At the DFT-r2SCAN level, TaTi3Ru4 (Im-3m) shows an energy of mixing ΔE_mix (reference states: TiRu and TaRu, both in space group Pm-3m) of -31.91 meV per atom and a N(E) within ~0.4 eV of E_F of 0.587 states/eV per atom.

At the SevenNet-0 (machine-learned potential) level, TaTiRu2 (P4/mmm) shows an energy of mixing ΔE_mix (reference states: TiRu and TaRu, both in space group Pm-3m) of -9.229 meV per atom.